A sheet of InS (space group R3m) (thickness 1 layer) was studied in PBE+D3(BJ), where its E_vac − E_VBM equals 6.41 eV. Within DFT (LDA), the (110) surface of GeSiO4 (space group I41md) (6.5 Å film) is found to have an E_vac − E_VBM of 8.82 eV.